First-principles data

1. hydroxylated α-cristobalite SiO2(101) (single silanols, 4.9 OH/nm²), reaction Ge-O-H* + SiCl4 → Ge-O-SiCl3* + HCl (next cycle's ligand exchange; following O-H* + GeCl4 → O-GeCl3* + HCl and then O-GeCl3* + H2O → O-GeCl2(OH)* + HCl and then O-GeCl2(OH)* + H2O → O-GeCl(OH)2* + HCl and then O-GeCl(OH)2* + H2O → O-Ge(OH)3* + HCl; the grafted Ge is bonded to one O of the surface), A_cell = 1.63 nm²: r2SCAN+rVV10 equilibrium length of the product's newly created Si-O bond 1.61 Å
2. hydroxylated ZnO(0001) (wurtzite) with 5.6 μ-OH per nm², reaction O-H* + SiCl4 → O-SiCl3* + HCl (first ligand exchange), A_cell = 1.08 nm²: r2SCAN+rVV10 (remark: other bonds change too; the polar slab has an unscreened field) equilibrium length of the product's newly created Si-O bond 1.57 Å
3. hydroxylated α-phase Al2O3(0001) at 15.3 bridging OH per nm², reaction O-H* + (O)2SiH(NMe2)* → (O)3SiH* + HNMe2 (later ligand exchange; following O-H* + SiH(NMe2)3 → O-SiH(NMe2)2* + HNMe2 and then O-H* + O-SiH(NMe2)2* → (O)2SiH(NMe2)* + HNMe2; the grafted Si is bonded to two O of the surface), A_cell = 1.37 nm²: r2SCAN+rVV10 equilibrium length of the product's newly created Si-O bond 1.62 Å
4. hydroxylated m-HfO2(-111) with 2.3 terminal and 2.3 bridging OH per nm², reaction O-H* + Si2H6 → O-SiH3* + SiH4 (first ligand exchange), A_cell = 1.31 nm²: r2SCAN+rVV10 equilibrium length of the product's newly created Si-O bond 1.63 Å
5. NH2/NH-terminated a-Si3N4 (4.3 NH2 nm⁻², 4.3 NH nm⁻²), etch step (*N)2Si(OH)2 + H2O(g) + H2O(g) → (*N)Si(OH)3 + *NH + H2O(g) (H2O breaking the Si-N back bond, with a second H2O as the proton's relay; once the site has reacted with 1 H2O), Si center, neighbors before reaction O (1.65 Å), O (1.66 Å), N (1.74 Å) and N (1.74 Å), scission of the 1.74 Å bond, 1.16 nm² cell: r2SCAN+rVV10 (remark: its edge-sharing tetrahedra may be unusually reactive; one patch of a glass that a learned potential made; one site of one small amorphous model; the surface is metastable, as it has a lower form) equilibrium length of the product's new Si-O bond 1.64 Å, equilibrium length of the product's new N-H bond 1.01 Å